{"compound": "α-quartz SiO2", "system": "(P_Si–B_Si) defect complex, charge +1, C1 symmetry, local vibrational mode: the 2nd highest of 2, in a phonon gap", "method": "r²SCAN", "remark": "its lab check passed, but had no case like this", "change in harmonic wavenumber when the defect's boron-11 atom is replaced by boron-10 [1/cm]": 3.1, "Δω_harm (¹⁶O → ¹⁸O at an O site 1.45 Å from the defect B) [1/cm]": -35.8}
{"compound": "MgO", "system": "(Na_Mg–B_Mg) defect complex, charge 0, Cs symmetry, local vibrational mode: the 2nd highest of 4", "method": "r²SCAN", "remark": "its lab check passed, but had no case like this", "change in harmonic wavenumber when the defect's boron-11 atom is replaced by boron-10 [1/cm]": 39.2}
{"compound": "HfO2", "space_group": "Pca21, #29", "system": "(Si_Hf–Si_Hf) defect complex, charge 0, C1 symmetry, local vibrational mode: the highest of 2 found about its light atoms, mostly of atoms other than the defect's Si and Si", "method": "r²SCAN", "remark": "its lab check passed, but had no case like this", "harmonic frequency shift Δω of the defect with a ³⁰Si–³⁰Si pair relative to ²⁸Si–²⁸Si [1/cm]": -1.2, "Δω_harm (¹⁶O → ¹⁸O at an O site 1.72 Å from the defect Si) [1/cm]": -25.6}
{"compound": "Si", "system": "(N_i–Bi_Si) defect complex, charge +1, Cs symmetry, local vibrational mode: the 2nd highest of 3", "method": "r²SCAN", "Δω_harm (¹⁴N → ¹⁵N at the defect N) [1/cm]": -18.3}
{"compound": "Si2N2O", "space_group": "Cmc21", "system": "B on Si's site, charge -1, C1 symmetry, local vibrational mode: the 2nd highest of 3, mostly of atoms other than the defect's B, in a phonon gap", "method": "r²SCAN", "remark": "its lab check passed, but had no case like this", "change in harmonic wavenumber when the defect's boron-11 atom is replaced by boron-10 [1/cm]": 5.5}
{"compound": "diamond-cubic Ge", "space_group": "Fd-3m", "system": "N on Ge's site, at the measured lattice, charge -1, C3v symmetry, local vibrational mode: the only one, 2-fold degenerate", "method": "r²SCAN", "remark": "may depend on the cell's size and k-points", "Δω_harm (¹⁴N → ¹⁵N at the defect N) [1/cm]": -17.4}
{"compound": "4H-SiC", "system": "Si_C defect, 4H polytype, charge 0, C3v symmetry, local vibrational mode: the highest of 2, mainly a stretch of Si-Si, in a phonon gap", "method": "r²SCAN", "remark": "its lab check passed, but had no case like this", "change in harmonic wavenumber when the defect's silicon-28 atom is replaced by silicon-30 [1/cm]": -10.1, "isotope shift of the harmonic wavenumber (³⁰Si in place of ²⁸Si at a Si 2.15 Å from the defect's Si) [cm-1]": -7.1}
{"compound": "InGaZnO4", "space_group": "P2/m, #10", "system": "(O_i–H_i) defect complex, Ga and Zn ordered in rows, charge +1, C1 symmetry, local vibrational mode: the 2nd highest of 4, a bend or wag of H across its bond to O", "method": "r²SCAN", "harmonic frequency shift on replacing the defect's hydrogen with deuterium [1/cm]": -284.7, "harmonic frequency ratio r = ω(H)/ω(D) for deuterium substitution of the defect's hydrogen": 1.370, "Δω_harm (¹⁶O → ¹⁸O at an O site 0.99 Å from the defect H) [1/cm]": -1.6}
{"compound": "β-Si3N4", "space_group": "P63/m", "system": "C on Si's site next to Mg on Si's site, charge 0, C1 symmetry, local vibrational mode: the highest of 4 found about its light atoms, mainly a stretch of N-C", "method": "r²SCAN", "remark": "further local modes may be missing", "harmonic vibrational frequency shift on substituting ¹³C for the defect's ¹²C [1/cm]": -32.8, "ν_harm(¹⁵N) − ν_harm(¹⁴N) for substitution of one N at a distance of 1.32 Å from the defect C [1/cm]": -17.2}
{"compound": "GaN", "system": "(Li_i–Li_Ga) defect complex, charge -1, Cs symmetry, local vibrational mode: the 2nd highest of 9 found about its light atoms, mainly a stretch of N-Li", "method": "r²SCAN", "remark": "further local modes may be missing; may lie within the host's longitudinal optical band", "isotope shift of the harmonic wavenumber (⁶Li in place of ⁷Li at both of the defect's Li) [cm-1]": 10.6, "ν_harm(¹⁵N) − ν_harm(¹⁴N) for substitution of one N at a distance of 1.90 Å from the defect Li [1/cm]": -12.2}
{"compound": "monoclinic ZrO2", "system": "(O_i–Si_Zr) defect complex, charge 0, at a 3-fold site of O, C1 symmetry, local vibrational mode: the 2nd highest of 2, mainly a stretch of O-Si", "method": "r²SCAN", "remark": "its lab check passed, but had no case like this; the structure may be metastable in r2SCAN", "harmonic wavenumber shift Δν on substituting ¹⁸O for ¹⁶O at the defect's oxygen site [1/cm]": -2.9, "change in harmonic wavenumber when the defect's silicon-28 atom is replaced by silicon-30 [1/cm]": -4.5, "Δω_harm (¹⁶O → ¹⁸O at an O site 1.66 Å from the defect Si) [1/cm]": -36.2}
{"compound": "hafnon (HfSiO4)", "system": "(H_i–Y_Hf) defect complex, charge 0, C1 symmetry, local vibrational mode: the 4th highest of 4, a bend or wag of H across its bond to O, in a phonon gap", "method": "r²SCAN", "remark": "its lab check passed, but had no case like this", "Δω_harm (¹⁶O → ¹⁸O at an O site 0.99 Å from the defect H) [1/cm]": -14.0}
{"compound": "2H-MoS2", "system": "(Nb_Mo–N_S) defect complex, 2H polytype, at the measured lattice, charge 0, Cs symmetry, local vibrational mode: the 4th highest of 4, mostly of atoms other than the defect's N, in a phonon gap", "method": "r²SCAN", "remark": "its lab check passed, but had no case like this", "Δω_harm (¹⁴N → ¹⁵N at the defect N) [1/cm]": -0.2}
{"compound": "alpha-Al2O3", "space_group": "R-3c", "system": "C on Al's site next to Zn on Al's site, charge +2, C1 symmetry, local vibrational mode: the highest of 3, mainly a stretch of O-C", "method": "r²SCAN", "remark": "its lab check passed, but had no case like this", "harmonic vibrational frequency shift on substituting ¹³C for the defect's ¹²C [1/cm]": -41.6, "Δω_harm (¹⁶O → ¹⁸O at an O site 1.28 Å from the defect C) [1/cm]": -14.5}
{"compound": "GaAs", "system": "(H_i–C_As) defect complex, charge 0, C3v symmetry, local vibrational mode: the 4th highest of 4", "method": "r²SCAN", "harmonic frequency shift on replacing the defect's hydrogen with deuterium [1/cm]": -14.2, "harmonic frequency ratio r = ω(H)/ω(D) for deuterium substitution of the defect's hydrogen": 1.033, "harmonic vibrational frequency shift on substituting ¹³C for the defect's ¹²C [1/cm]": -14.8}
{"compound": "bixbyite In2O3", "space_group": "Ia-3", "system": "interstitial H next to interstitial O, charge +1, C1 symmetry, local vibrational mode: the highest of 4, mainly a stretch of O-H", "method": "r²SCAN", "remark": "rough, as the stretch pulls hard on its neighbours", "harmonic frequency shift on replacing the defect's hydrogen with deuterium [1/cm]": -698.8, "harmonic frequency ratio r = ω(H)/ω(D) for deuterium substitution of the defect's hydrogen": 1.364, "Δω_harm (¹⁶O → ¹⁸O at an O site 1.02 Å from the defect H) [1/cm]": -10.2}
{"compound": "beta-Ga2O3", "space_group": "C2/m, #12", "system": "(H_i–Al_Ga) defect complex, charge +1, at a 6-fold site of Ga, Cs symmetry, local vibrational mode: the highest of 2, mainly a stretch of O-H", "method": "r²SCAN", "harmonic frequency shift on replacing the defect's hydrogen with deuterium [1/cm]": -984.8, "harmonic frequency ratio r = ω(H)/ω(D) for deuterium substitution of the defect's hydrogen": 1.375, "Δω_harm (¹⁶O → ¹⁸O at an O site 0.97 Å from the defect H) [1/cm]": -11.2}
{"compound": "diamond (C)", "system": "(H_i–As_C) defect complex, charge 0, C3v symmetry, local vibrational mode: the highest of 2, mainly a stretch of As-H", "method": "r²SCAN", "harmonic frequency shift on replacing the defect's hydrogen with deuterium [1/cm]": -810.1, "harmonic frequency ratio r = ω(H)/ω(D) for deuterium substitution of the defect's hydrogen": 1.404}